Relaxed structures from a DFT study of N on O's site next to interstitial Cu in Al2O3 (R-3c)

They can include metastable forms, forms that only their symmetry keeps from distorting, and reference structures, such as a clean host or a free molecule. Many lattices were held, and may come from another functional. Learned potentials proposed many of the starting structures, and made any amorphous part.

A supercell with the defect (76 Al, 1 Cu, 1 N and 113 O atoms, charge +2, net moment 2 μB), relaxed in HSE06:
191
Lattice="4.7596 10.9917 -4.3321 7.1393 -9.6178 -4.3321 -11.8989 -1.374 -4.3321" pbc="T T T"
Al 0.005 0.001 -11.074
Al 0.006 -2.747 -10.6
Al -2.365 1.387 -10.593
Al 2.376 1.377 -10.583
O 1.646 -2.863 -9.753
O -0.713 -1.262 -9.751
O 4.016 -1.256 -9.755
O 6.208 0.01 -9.784
O -3.103 5.385 -9.756
O -3.109 -5.357 -9.738
O -0.944 -4.108 -9.744
O -3.157 -2.797 -9.746
O -3.284 0.015 -9.746
O 1.459 0.002 -9.744
O -0.724 1.257 -9.74
O 4.029 1.267 -9.745
O -3.108 2.864 -9.75
O 1.648 2.864 -9.745
O -0.926 4.109 -9.743
Al 7.147 -1.372 -9.077
Al -4.744 -5.576 -8.901
Al 0.014 -5.505 -8.908
Al 2.373 -1.377 -8.912
Al -2.318 -1.308 -8.915
Al 0 2.742 -8.896
Al -4.756 2.77 -8.909
Al 4.763 2.755 -8.909
Al -2.397 6.858 -8.886
Cu -4.766 -2.724 -8.681
Al 9.546 0.013 -8.452
Al -4.816 0.067 -8.454
Al -4.759 -8.266 -8.42
Al -2.31 -4.151 -8.404
Al 2.371 -4.127 -8.435
Al 0.02 0.01 -8.42
Al 4.738 0.012 -8.443
Al -2.381 4.115 -8.419
Al 2.381 4.113 -8.416
Al -4.764 8.249 -8.42
O 5.648 -1.415 -7.676
O 7.869 -0.083 -7.688
O -3.835 -9.618 -7.576
O -6.404 -8.352 -7.58
O -1.653 -8.355 -7.574
O 0.732 -6.755 -7.583
O -4.027 -6.748 -7.578
O -6.196 -5.491 -7.584
O -1.449 -5.509 -7.574
O 3.305 -5.49 -7.584
O 0.719 -4.235 -7.592
O 5.496 -4.219 -7.571
O -6.344 -2.711 -7.559
O -1.67 -2.621 -7.581
O 3.085 -2.639 -7.589
O 7.887 -2.627 -7.635
O -3.92 -1.396 -7.572
O 0.916 -1.373 -7.579
O 10.423 -1.372 -7.571
O -6.431 -0.12 -7.556
O -1.667 -0.123 -7.577
O 3.108 -0.117 -7.571
O -4.037 1.486 -7.584
O 0.728 1.484 -7.574
O 5.497 1.473 -7.576
O 10.254 1.488 -7.582
O -6.218 2.748 -7.584
O -1.46 2.742 -7.578
O 3.306 2.745 -7.583
O 8.074 2.757 -7.586
O -4.034 4.01 -7.584
O 0.726 4.004 -7.582
O 5.493 4.007 -7.586
O -6.421 5.607 -7.581
O -1.662 5.6 -7.578
O 3.114 5.602 -7.581
O -3.843 6.869 -7.586
O 0.934 6.856 -7.555
O -6.415 8.13 -7.584
O -1.666 8.128 -7.554
O -4.034 9.733 -7.585
O -3.997 -4.189 -7.538
Al 4.709 -2.753 -6.777
Al 9.532 -2.776 -6.77
Al 7.17 1.394 -6.756
Al -7.145 -6.876 -6.736
Al -2.37 -6.88 -6.725
Al 2.383 -6.865 -6.744
Al 0.011 -2.755 -6.737
Al -7.146 1.39 -6.732
Al -2.39 1.379 -6.737
Al 2.377 1.378 -6.738
Al -4.767 5.493 -6.745
Al -0.008 5.473 -6.742
Al 4.768 5.491 -6.742
Al -2.395 9.634 -6.744
Al 7.104 -1.323 -6.607
Al -4.755 -2.765 -6.406
Al 2.39 -9.597 -6.256
Al 0.005 -5.501 -6.256
Al 4.759 -5.507 -6.269
Al 2.364 -1.373 -6.259
Al -9.52 2.741 -6.258
Al -4.764 2.747 -6.26
Al -0.007 2.74 -6.251
Al 4.757 2.756 -6.269
Al 2.398 6.85 -6.255
Al -2.403 6.865 -6.254
Al 7.139 6.868 -6.256
Al -4.765 -5.535 -6.225
Al -2.331 -1.372 -6.22
Al -7.163 -1.328 -6.229
O 1.672 8.353 -5.455
O 4.049 -9.723 -5.429
O 1.655 -8.128 -5.414
O 6.417 -8.133 -5.415
O -0.923 -6.868 -5.413
O 3.839 -6.868 -5.42
O -3.109 -5.6 -5.414
O 1.654 -5.608 -5.422
O 6.406 -5.618 -5.418
O -0.728 -4.01 -5.425
O 4.048 -4.009 -5.417
O 1.46 -2.755 -5.417
O -8.039 -2.747 -5.428
O -3.28 -2.724 -5.35
O 6.288 -2.737 -5.414
O -10.236 -1.484 -5.416
O -5.516 -1.489 -5.352
O -0.708 -1.488 -5.41
O 4.029 -1.519 -5.408
O -7.881 0.129 -5.404
O -3.121 0.093 -5.429
O 1.657 0.112 -5.406
N 6.382 0.063 -5.444
O -10.446 1.382 -5.405
O -5.688 1.375 -5.416
O -0.929 1.364 -5.416
O 3.816 1.398 -5.418
O -7.873 2.644 -5.414
O -3.113 2.628 -5.418
O 1.64 2.636 -5.41
O 6.408 2.657 -5.423
O -5.491 4.234 -5.421
O -0.734 4.23 -5.412
O 4.031 4.235 -5.418
O -3.308 5.494 -5.413
O 1.457 5.487 -5.413
O 6.218 5.501 -5.418
O -0.731 6.744 -5.448
O 4.036 6.756 -5.411
O 6.42 8.358 -5.414
O 3.848 9.615 -5.417
O -5.471 -4.044 -5.342
Al 4.763 -8.24 -4.579
Al -2.356 -4.135 -4.552
Al 2.364 -4.135 -4.576
Al -9.524 0.006 -4.562
Al -4.763 0.02 -4.557
Al 0.008 0.003 -4.565
Al 4.683 0.028 -4.604
Al -2.388 4.116 -4.58
Al 2.381 4.117 -4.577
Al 4.77 8.239 -4.578
Al 2.385 -6.869 -4.096
Al 4.7 -2.805 -4.089
Al 0.011 -2.748 -4.086
Al -7.143 1.38 -4.083
Al -2.372 1.376 -4.091
Al 2.365 1.386 -4.087
Al -0.001 5.481 -4.107
Al 4.761 5.491 -4.098
Al -4.759 -2.75 -3.928
O 3.114 -5.379 -3.258
O 0.925 -4.126 -3.252
O -1.637 -2.867 -3.252
O -1.449 0 -3.257
O 3.321 -0.016 -3.254
O -4.026 1.265 -3.255
O -1.649 2.864 -3.252
O 3.099 -2.864 -3.244
O -4.024 -1.251 -3.225
O 0.736 -1.261 -3.246
O -6.217 0.01 -3.249
O 0.732 1.262 -3.243
O 3.103 2.859 -3.244
O 0.921 4.129 -3.238
O 3.111 5.375 -3.25
Al -2.354 -1.371 -2.417
Al 2.376 -1.377 -2.398
Al 0.001 2.745 -2.408
Al 0.01 0.002 -1.922

A supercell with the defect (76 Al, 1 Cu, 1 N and 113 O atoms, charge +2), relaxed in HSE06:
191
Lattice="4.7596 10.9917 -4.3321 7.1393 -9.6178 -4.3321 -11.8989 -1.374 -4.3321" pbc="T T T"
Al -0.004 0.001 -11.066
Al -0.01 -2.745 -10.591
Al -2.375 1.387 -10.587
Al 2.373 1.379 -10.583
O -3.108 -5.407 -9.751
O 1.641 -2.86 -9.751
O 4.019 -1.257 -9.752
O 6.205 0.01 -9.781
O -3.102 5.388 -9.759
O -0.942 -4.115 -9.746
N -3.233 -2.797 -9.681
O -0.721 -1.257 -9.738
O -3.325 0.025 -9.728
O 1.457 0.003 -9.743
O -0.732 1.26 -9.738
O 4.027 1.268 -9.747
O -3.113 2.866 -9.748
O 1.646 2.868 -9.748
O -0.929 4.113 -9.747
Al 7.135 -1.379 -9.071
Al -4.743 -5.588 -8.93
Al 0.007 -5.505 -8.904
Al 2.373 -1.376 -8.91
Al -2.333 -1.301 -8.886
Al -0.002 2.745 -8.899
Al -4.76 2.774 -8.908
Al 4.759 2.756 -8.91
Al -2.392 6.861 -8.892
Cu -4.742 -2.758 -8.672
Al -4.762 -8.271 -8.42
Al -2.308 -4.114 -8.417
Al 2.371 -4.124 -8.431
Al 0.02 0.01 -8.415
Al 4.742 0.011 -8.444
Al 9.53 0.008 -8.433
Al -4.765 0.086 -8.409
Al -2.384 4.118 -8.42
Al 2.38 4.116 -8.422
Al -4.771 8.247 -8.417
O 7.887 -2.651 -7.67
O 5.666 -1.399 -7.651
O 7.845 -0.076 -7.662
O -3.838 -9.622 -7.574
O -6.408 -8.354 -7.579
O -1.655 -8.354 -7.578
O 0.729 -6.755 -7.583
O -4.031 -6.749 -7.583
O -6.192 -5.491 -7.593
O -1.453 -5.497 -7.579
O 3.301 -5.494 -7.585
O 0.722 -4.232 -7.586
O 5.491 -4.236 -7.592
O -6.306 -2.702 -7.616
O 3.098 -2.637 -7.587
O 0.926 -1.369 -7.575
O -6.409 -0.135 -7.582
O -1.654 -0.103 -7.57
O 3.114 -0.114 -7.573
O -4.025 1.51 -7.57
O 0.732 1.487 -7.575
O 5.492 1.478 -7.579
O 10.239 1.485 -7.567
O -6.215 2.746 -7.588
O -1.457 2.749 -7.579
O 3.306 2.747 -7.584
O 8.067 2.762 -7.582
O -4.038 4.02 -7.585
O 0.728 4.006 -7.588
O 5.493 4.008 -7.582
O -6.429 5.61 -7.581
O -1.661 5.604 -7.586
O 3.113 5.604 -7.581
O -3.845 6.874 -7.587
O 0.932 6.858 -7.554
O -6.427 8.128 -7.581
O -1.666 8.131 -7.559
O -4.034 9.731 -7.587
O -3.986 -4.185 -7.541
O -1.647 -2.612 -7.545
O 10.392 -1.377 -7.539
O -3.884 -1.34 -7.511
Al 4.733 -2.764 -6.78
Al 9.509 -2.813 -6.756
Al 7.15 1.41 -6.763
Al -7.144 -6.874 -6.739
Al -2.372 -6.871 -6.734
Al 2.377 -6.865 -6.743
Al 0.017 -2.747 -6.727
Al -7.137 1.389 -6.737
Al -2.376 1.392 -6.723
Al 2.38 1.377 -6.742
Al -4.773 5.499 -6.743
Al -0.009 5.473 -6.748
Al 4.766 5.495 -6.742
Al -2.396 9.635 -6.744
Al 7.152 -1.376 -6.595
Al -4.729 -2.736 -6.412
Al 2.387 -9.596 -6.252
Al 0.001 -5.493 -6.256
Al 4.754 -5.514 -6.273
Al 2.379 -1.372 -6.26
Al -9.517 2.719 -6.26
Al 0.002 2.741 -6.255
Al -4.76 2.757 -6.255
Al 4.755 2.76 -6.27
Al -2.406 6.865 -6.258
Al 2.394 6.851 -6.251
Al 7.141 6.868 -6.258
Al -4.77 -5.531 -6.233
Al -2.328 -1.358 -6.216
Al -7.16 -1.326 -6.22
O 6.261 -2.79 -5.473
O 6.38 0.08 -5.452
O -0.739 6.742 -5.454
O 4.042 -9.725 -5.418
O 1.651 -8.127 -5.413
O 6.415 -8.144 -5.409
O -0.926 -6.865 -5.416
O 3.836 -6.871 -5.418
O -3.112 -5.593 -5.42
O 1.65 -5.608 -5.419
O 6.4 -5.635 -5.424
O -5.469 -4.029 -5.361
O -0.721 -4.007 -5.411
O 4.037 -4.014 -5.425
O -8.03 -2.749 -5.438
O 1.469 -2.748 -5.414
O -10.232 -1.489 -5.413
O -5.517 -1.481 -5.355
O -0.703 -1.48 -5.396
O 4.058 -1.5 -5.415
O -7.876 0.129 -5.41
O -3.108 0.109 -5.406
O 1.668 0.11 -5.402
O -10.447 1.367 -5.408
O -5.683 1.372 -5.424
O -0.92 1.371 -5.41
O 3.833 1.389 -5.421
O -7.867 2.637 -5.417
O -3.111 2.635 -5.414
O 1.651 2.631 -5.414
O 6.404 2.632 -5.41
O -5.496 4.236 -5.42
O -0.734 4.226 -5.42
O 4.033 4.235 -5.419
O -3.313 5.496 -5.417
O 1.456 5.478 -5.423
O 6.216 5.501 -5.419
O 4.031 6.757 -5.406
O 1.663 8.355 -5.445
O 6.422 8.357 -5.412
O 3.842 9.61 -5.401
O -3.275 -2.717 -5.336
Al 4.76 -8.242 -4.576
Al -2.354 -4.131 -4.55
Al 2.363 -4.133 -4.578
Al -9.523 0.002 -4.561
Al -4.758 0.025 -4.552
Al 0.014 0.005 -4.559
Al 4.699 0.032 -4.596
Al -2.389 4.119 -4.581
Al 2.382 4.114 -4.58
Al 4.769 8.237 -4.573
Al 2.382 -6.865 -4.099
Al 4.712 -2.813 -4.113
Al 0.01 -2.744 -4.08
Al -7.144 1.382 -4.085
Al -2.372 1.373 -4.083
Al 2.371 1.38 -4.09
Al -0.003 5.462 -4.12
Al 4.758 5.492 -4.097
Al -4.757 -2.748 -3.931
O 3.114 -5.378 -3.258
O 3.112 -2.859 -3.251
O 3.339 -0.018 -3.252
O -1.651 2.857 -3.25
O 3.111 5.361 -3.254
O 0.929 -4.122 -3.247
O -1.637 -2.865 -3.24
O 0.741 -1.262 -3.238
O -4.026 -1.249 -3.22
O -6.219 0.012 -3.25
O -1.446 -0.001 -3.244
O -4.029 1.267 -3.248
O 0.738 1.256 -3.242
O 3.113 2.848 -3.247
O 0.922 4.111 -3.249
Al -2.357 -1.371 -2.406
Al 2.384 -1.38 -2.399
Al -0.002 2.736 -2.409
Al 0.01 -0.007 -1.915
